First-principles data

1. Ba2V2OSe2F2 (I4/mmm): r²SCAN maximum integrated spin magnetization within an atomic sphere 2.03 μ_B, average spin splitting in the highest 1 eV of occupied states 0.378 eV, average spin splitting in the lowest 1 eV of unoccupied states 0.16 eV, energy by which the best altermagnetic configuration is favored over the best non-altermagnetic one 0.0 meV per magnetic atom
2. Y2MgIr4Ge3 (P-4m2): r²SCAN Ir–Ge nearest-neighbor distance 2.42 Å, Mg–Ir nearest-neighbor distance 2.58 Å, Y–Ir nearest-neighbor distance 3.13 Å
3. Ca2Au3Al4Ge2 (Cmmm): r²SCAN L* 70, a* (CIELAB colour) 11, CIE b* -1, chroma (C*ab) 11
4. La17Al4Ge9N33 (F-43m): r²SCAN me* 1.10 m0
5. Ag3MnCl8 (C2/m): HSE largest absolute integrated magnetization in any Mn atomic sphere 4.47 μ_B, largest absolute integrated magnetization in any Ag atomic sphere 0.41 μ_B, largest absolute integrated magnetization in any Cl atomic sphere 0.26 μ_B
6. Ni7Zn2Ga3 (Fmmm): r²SCAN ε2^inter(3 eV) 8.4, ε2^inter(5 eV) 10
7. C6H10Ba2O12S2 (P21/m): r2SCAN+SOC spin splitting of the valence band 0.00 meV, VB spin-splitting coefficient α 0.00 eV Å, conduction-band spin splitting 0.00 meV, coefficient α of the linear-in-k spin splitting in the conduction band 0.00 eV Å
8. BiFeO3 (Pm): r2SCAN+U (remark: elastically unstable) elastic stiffness constant C11 146 GPa, elastic stiffness constant C12 88.1 GPa, elastic stiffness constant C13 56.6 GPa, elastic stiffness constant C22 160 GPa, elastic stiffness constant C23 63.7 GPa, elastic stiffness constant C33 111 GPa